Task: estimate the SevenNet-0+D3(BJ) (machine-learned potential) result for a neutral missing scandium atom (site 2 of 2) in GaSc3O6 in R-3 (40-atom supercell, elemental reference states).
Answer: E_f 12.48 eV

Q: What does SevenNet-l3i5 (machine-learned potential) give for a neutral missing aluminum atom (site 2 of 2) in Ga3Al2As5 in R3m (40-atom supercell, elemental reference states)?
A: The E_f is 2.47 eV.

Task: estimate the PBEsol result for a neutral Mg vacancy (site 3 of 3) in Mg5S4Te in R-3m (30-atom cell, from the pure elements).
Answer: E_f 3.03 eV

Q: What does PET-OMAD-S (machine-learned potential) give for a neutral missing arsenic atom (site 1 of 2) in Sn4As3 in R-3m (28-atom host supercell, Sn-rich regime)?
A: The E_f is 0.85 eV.

Task: estimate the MACE-MPA-0+D3(BJ) (machine-learned potential) result for a neutral hydrogen interstitial defect in CaF2 (calcium fluoride) in I4/mmm (+1.5% biaxial (001) strain, 24-atom supercell, Ca-rich conditions).
Answer: E_f 2.16 eV

Q: What does PBEsol give for a neutral missing potassium atom in KPt2S3 in R-3m (24-atom supercell, elemental reference states)?
A: The E_f is 2.91 eV.

Task: estimate the MACE-MPA-0 (machine-learned potential) result for neutral indium on the gallium site in CuAu-I ordered InGaAs2 (32-atom supercell, elemental reference states).
Answer: E_f 0.18 eV

Task: estimate the PBEsol result for a neutral H interstitial in tetragonal WSi2 in I4/mmm (27-atom cell, W-rich).
Answer: E_f 1.45 eV

Task: estimate the PBE result for a neutral fluorine interstitial defect in cubic spinel zinc indate (28-atom supercell, elemental reference states) (remark: doubtful: it includes the strain energy of another functional's geometry).
Answer: E_f 0.88 eV

Q: What does PET-MAD-S 1.6 (machine-learned potential) give for a neutral native nitrogen interstitial in TaW2N3 in P-6m2 (24-atom supercell, elemental reference states)?
A: The E_f is 2.87 eV.

Task: estimate the LDA result for a neutral missing carbon atom in tetragonal yttrium dicarbide in I4/mmm (24-atom host supercell, C-rich regime) (remark: doubtful: it includes the strain energy of another functional's geometry).
Answer: E_f 0.65 eV

Task: estimate the PBEsol result for neutral aluminum on the indium site (site 4 of 5) in In5AlP4As2 in P3m1 (36-atom supercell, elemental reference states) (remark: doubtful).
Answer: E_f -0.66 eV

Task: estimate the PBE result for a neutral native tantalum interstitial in TaNbSi2C4 in P3m1 (32-atom supercell, elemental reference states) (remark: doubtful: it includes the strain energy of another functional's geometry).
Answer: E_f 2.17 eV

Q: What does MACE-MPA-0 (machine-learned potential) give for a neutral missing iron atom in LaFeSi in P4/nmm (24-atom supercell, elemental reference states)?
A: The E_f is 1.15 eV.

Task: estimate the PBEsol result for a neutral missing gallium atom (site 2 of 2) in Ga2AlBSb4 in R3m (32-atom supercell, elemental reference states).
Answer: E_f 1.45 eV

Q: What does PBEsol give for a neutral hydrogen interstitial defect in Ge5C in I-4m2 (30-atom host supercell, Ge-rich regime)?
A: The E_f is -0.53 eV.

Q: What does rev-vdW-DF2 give for neutral sulfur on the selenium site (site 7 of 7) in W3MoSSe7 in P3m1 (36-atom supercell, elemental reference states)?
A: The E_f is -0.62 eV.

Task: estimate the MACE-MPA-0 (machine-learned potential) result for a neutral oxygen interstitial defect in SnSi5N8 in R-3m (28-atom supercell, elemental reference states).
Answer: E_f 1.12 eV

Q: What does PBEsol give for a neutral missing hafnium atom in SrHfRu2Si2 in P4mm (24-atom supercell, elemental reference states) (remark: doubtful: it includes the strain energy of another functional's geometry)?
A: The E_f is 1.70 eV.

Q: What does MACE-MPA-0 (machine-learned potential) give for a neutral Nb vacancy in HfNbN2 in P-3m1 (32-atom cell, from the pure elements)?
A: The E_f is 2.26 eV.

Q: What does PBEsol give for a neutral Sn vacancy in SnGe2SeTe2 in P3m1 (24-atom cell, from the pure elements)?
A: The E_f is 0.89 eV.

Q: What does PBEsol give for a neutral Ga vacancy in SrGa2H2 in P-3m1 (40-atom cell, from the pure elements) (remark: doubtful)?
A: The E_f is 2.29 eV.

Q: What does PBE give for a neutral Li interstitial in pyrite-type PtP2 in Pa-3 (24-atom cell, Pt-rich) (remark: doubtful: it includes the strain energy of another functional's geometry)?
A: The E_f is 2.06 eV.

Q: What does TPSS give for a neutral native bromine interstitial in FeBr3 (iron(III) bromide) in R-3 (32-atom host supercell, Br-rich regime) (remark: doubtful: it includes the strain energy of another functional's geometry)?
A: The E_f is 1.58 eV.

Q: What does LDA give for a neutral missing carbon atom (site 4 of 6) in TaSiC2 in P3m1 (36-atom supercell, elemental reference states)?
A: The E_f is 2.21 eV.

Task: estimate the rVV10 result for a neutral Ta vacancy in TaWS2Se2 in P3m1 (24-atom cell, from the pure elements).
Answer: E_f 3.72 eV

Q: What does revPBE give for a neutral native oxygen interstitial in TaNbO5 in Pmc2_1 (28-atom supercell, elemental reference states) (remark: doubtful: it includes the strain energy of another functional's geometry)?
A: The E_f is 1.76 eV.

Q: What does SevenNet-l3i5+D3(BJ) (machine-learned potential) give for a neutral lithium interstitial defect in In6Se5S in P1 (36-atom supercell, elemental reference states)?
A: The E_f is -1.61 eV.

Task: estimate the vdW-DF-cx result for a neutral missing tellurium atom (site 2 of 3) in Mo2SeTe3 in P3m1 (24-atom supercell, elemental reference states) (remark: doubtful: it includes the strain energy of another functional's geometry).
Answer: E_f 3.21 eV

Task: estimate the PBEsol result for a neutral O vacancy (site 3 of 10) in kyanite (Al2SiO5) in P-1 (32-atom cell, from the pure elements).
Answer: E_f 6.02 eV

Task: estimate the PBEsol result for a neutral missing bromine atom in Na6O2BrCl in Fm-3m (40-atom supercell, elemental reference states) (remark: doubtful).
Answer: E_f 4.06 eV

Task: estimate the MACE-MPA-0 (machine-learned potential) result for a neutral Cr-on-Fe antisite in CrFeB4 in P-6m2 (24-atom cell, from the pure elements).
Answer: E_f -0.32 eV